Q: What does PET-MAD-S 1.6 (machine-learned potential) give for the point defect Zr_{Ti} in cubic Cr₄TaTi (F4̄3m) (sublattice concentration 1/4)?
A: The ΔE_sub is 0.51 eV.